amorphous indium gallium zinc oxide with an atomic ratio of In:Ga:Zn = 2:1:1, In atom (bonded to 6 O; 3.38 Å from the defect) at interstitial H (charge -1; as H on metal; nearest metals In at 1.8 Å, Zn at 1.9 Å, Zn at 1.9 Å, Zn at 2.3 Å and Ga at 3.2 Å) by r2SCAN meta-GGA (remark: such values missed their lab check, which had only other elements; a learned potential made the glass; usually not the lowest form at this charge) => quadrupole coupling C_Q of ¹¹⁵In -105 MHz, field-gradient asymmetry η 0.63
CH3NCH/Mo5Si3(110) (Si-terminated) by rev-vdW-DF2 => net Bader charge on the adsorbate -1.06 e, work function change on adsorption (one adsorbate per 1.01 nm²) -0.60 eV, highest harmonic wavenumber of the adsorbate 3033 cm-1
gas-phase dissociation Hf(NMe2)4⁻ → Hf(NMe2)3⁻ + NMe2 by ωB97M-V//ωB97X-D3(BJ) (remark: not checked against measurements; the ion is at best metastable) => dissociation energy at 0 K 3.32 eV
asymmetric 46.4° grain boundary (12 -11 5)/(16 -3 -5) (Σ29) in fcc Rh by r2SCAN meta-GGA (remark: not checked against measurements) => grain boundary energy 1.57 J/m²
GaInO4Zn (P2/m, no. 10), Si_Ga–Va_O center, Ga and Zn ordered in rows, charge +1, on the O site with 2 Ga at 1.88 to 2.15 Å and 2 Zn at 1.97 Å, atom: Ga with 4 O at 1.93 to 2.49 Å, 1.6 Å from the defect by PBEsol ΔSCF on r2SCAN geometries (remark: such values missed their lab check, which had only other elements) => core-level Ga 2p binding-energy shift (relative to the perfect crystal) 0.04 eV
an isolated pair of neutral Li and Co atoms, lowest electronic state found, positive if the Co end is positive by scalar-relativistic r2SCAN => dipole moment (1.3 Å apart) -2.24 D, dipole moment (1.4 Å apart) -2.51 D, dipole moment (1.5 Å apart) -2.81 D, dipole moment (1.6 Å apart) -3.01 D, dipole moment (1.8 Å apart) -3.26 D, dipole moment (2 Å apart) -3.53 D
H interstitial in amorphous Ga-Zn-O (Ga:Zn = 1:1), mean over sites by DD-PBE0 + transition-state theory with r2SCAN prefactors (remark: a learned potential made the glass; not checked against measurements; in r2SCAN it would probably ionise first at some sites) => log10 of the lowest-barrier hop's rate per second (charge -1, H moves among the metals, at 100 °C) 2.3, log10 of the lowest-barrier hop's rate per second (charge -1, H moves among the metals, at 250 °C) 5.4, log10 of the lowest-barrier hop's rate per second (charge -1, H moves among the metals, at 400 °C) 7.1
amorphous SiO2 with 4.1 OH/nm², reaction [C4H10O3P]* + Ru(dmbd)(CO)3 → [C4H10O3P]Ru(dmbd)(CO)2* + CO (Ru(dmbd)(CO)3 = tricarbonyl(2,3-dimethylbutadiene)ruthenium) at a full inhibitor layer of butylphosphonic acid (bound by BuPO3H2 + OH* → PC4H10O3* + H2O; 3.4 per nm²), less one molecule per cell,, 1.45 nm² cell, gas at 10 Pa by transition-state theory on rev-vdW-DF2//r2SCAN+rVV10 (remark: not checked against measurements; one patch of a glass that a learned potential made; the reference layer relaxed to a lower form; the slab has a lower form; with estimated vibrations) => Arrhenius activation energy of desorption of the gaseous product (250 °C) 0.17 eV, log10 of the rate constant of desorption of the gaseous product in s⁻¹ (250 °C) 11.5